Simulation summary

1. Cu (copper) in Fm-3m, periodically ordered alloy containing 1 Cr_Cu per 16 Cu lattice sites, neutral Cu15Cr cell of symmetry Im-3m, in tension along [110], other stresses relaxed: r2SCAN length of the most stretched Cu–Cu bond at 8.1% tensile strain 2.770 Å, length of the most stretched Cu–Cu bond at 8.8% tensile strain 2.790 Å, length of the most stretched Cu–Cu bond at 10% tensile strain 2.830 Å